- MgLiAsO4 in Pnma, no. 62: r2SCAN+rVV10 modulus of rigidity 60 GPa, modulus of elasticity in tension 147 GPa
- MnCa5O6 in C2/m, no. 12: HSE (remark: the magnetic order is undecided) highest magnetic moment on any atom 4.36 Bohr magnetons, magnetic energy difference ΔE = E_other − EFM (lowest-energy other order) 0.0 meV per magnetic atom
- ordered Sc0.25Al0.75N in Amm2, no. 38: HSE calculated Eg 4.1 eV
- ZnCu2GeTe3Se in Cm, no. 8: HSE06+D3 volume 25 Å^3/atom
- TcTiN2 in Pmmn, no. 59: r²SCAN volume 10 Å^3/atom
- GaAl7C32N16H32Br24 in C2, no. 5: HSE calculated Eg 3.7 eV
- 2H-NbSe2 in P63/mmc, no spin: r2SCAN+rVV10 ΔHf -1.0 eV/atom
- AgAlO2 in P63/mmc, (10-10) surface: r2SCAN+U+rVV10 surface energy σ 1.3 J/m2
- Ho3NiSi2 in Pnma: r²SCAN (remark: 4f moments left out; the magnetic order is undecided) net magnetization 0.1 μ_B/atom
- ZnK2Ge2O6 in C2221, no. 20: DD-r2SCANH with spin-orbit coupling Eg^dir − Eg (DD-r2SCANH) 0.00 eV
- Bi2SiTe4 in R-3m, no. 166: rev-vdW-DF2 ΔHf -0.1 eV/atom
- Sn2Te5 in C2/m, no. 12, Co_i defect: r2SCAN+rVV10, against HSE06's band edges acceptor CTL w.r.t. VBM 0.24 eV, depth of the defect's deepest level from the nearer band edge 0.15 eV
- BaMg11Zn12Se24 in Pm: HSEsol calculated band gap including spin-orbit coupling 2.65 eV, D_calc 4.33 g cm⁻³, formation energy with respect to competing phases 57 meV per atom
- LuTlS2 in R-3m, no. 166: r²SCAN net magnetization 0.0 μ_B/atom
- Sc2TiN3 in I4/mmm: r²SCAN calculated Eg 0.0 eV
- spinel In2CdS4, pair: Cd In: PET-MAD scaled to r2SCAN, in a cluster expansion on structures that the potential relaxed and DFT didn't (remark: or higher) complete disordering temperature (MLIP-based cluster expansion, scaled to DFT) 4000 K
- MnSiO3 in C2/c, no. 15: r2SCAN+U ΔHf -2.7 eV/atom [lab value: MnSiO3 (rhodonite, P-1): formation enthalpy = -1321.6 kJ/mol (298.15 K)]
- Rh6CaSiAs3 in P-6m2, no. 187: r²SCAN D_calc 9.06 g cm⁻³, formation energy with respect to competing phases -37 meV per atom, atomization energy per atom 5.19 eV/atom, N(EF) 0.43 per eV per atom
- Ga4As3P in P-43m, Si on As's site: a hydrogen-like model (on r2SCAN's band mass) (remark: a hydrogen-like estimate) acceptor CTL w.r.t. VBM 0.04 eV, depth of the defect's deepest level from the nearer band edge 0.04 eV
- Nb2BaO6 in Pbam, no. 55, (010) surface: r²SCAN adsorption energy of the undissociated H2 molecule with the r²SCAN meta-GGA -0.09 eV
- MgCdZn2S4 in I-42m, (110) surface: r2SCAN+rVV10 (remark: from the mean of two faces 0.5 eV apart) semi-local DFT electron affinity (EA) 3.85 eV, semilocal ionization energy 6.46 eV
- CuPt2Hf in Pmmn, no. 59: r²SCAN volume 15 Å^3/atom
- WTc2Si in Fm-3m: r²SCAN D_calc 12.11 g cm⁻³, formation energy with respect to competing phases 1 meV per atom, atomization energy per atom 6.61 eV/atom, N(EF) 0.28 per eV per atom
- Cr2ScLiO8 in C2/m, no. 12: r2SCAN+U D_calc 3.12 g cm⁻³, formation energy with respect to competing phases -17 meV per atom